Calculated properties

compound  case  theory  remark  E_surf (mean of both faces, relative to the equally strained crystal) [J m⁻²]  energy relative to the unstrained bulk monoclinic (P21/c) phase [meV per cation]  energy relative to the most stable structure found for this film [meV per cation]  magnitude of the vacuum potential step across the slab [eV]
unsupported (110) nanosheet comprising 6 cationic layers of t-ZrO₂ (P42/nmc)  hkl for a 3.6 × 3.6 × 5.2 Å cell, ε_biax = -1.5%, bare  r²SCAN+rVV10  not checked against measurements; it may have no barrier to the lower form; only metastable  2.0  627.2  119  0.01